First-principles data

YAgIn₅ (P4/mmm), Cd_In (12-fold site), 1 in 20
functional: SCAN+rVV10
remark: doubtful: it includes the strain energy of another functional's geometry
substitutional energy: -0.01 eV

V3Sn (P4/mmm), neutral V-on-Sn antisite, 32-atom cell
functional: r2SCAN meta-GGA
average outward displacement of the defect's nearest neighbors: -0.056 Å
max. displacement of host atoms: 0.123 Å

C15 ScCo₂, v_Sc⁰, 24-atom cell
functional: PBEsol+SOC
DOS within ~0.4 eV of EF: 1.245 states/eV per atom
total spin magnetic moment of the cell: 16.14 μB
highest spin magnetic moment among all atomic sites: 1.355 μB
highest atom-resolved orbital moment mL in absolute value: 0.092 μB

TiClI₂ (Ama2), Hf_Ti, 1 in 8
functional: rMS-RPBEl
remark: doubtful
total spin magnetic moment of the cell: 5.999 μB